First-principles data

r²SCAN run on Si vacancy near the SiO₂/4H-SiC(112̄0) interface, 0.7 Å into the 4H-SiC from interface 1, at a site bonded to 3 C + 1 O (remark: one site in one model; one charge is only metastable; the same calculation in HSE06 missed its lab check) finished: E(-2/-3) − E_V in terms of the 4H-SiC valence band edge = 2.67 eV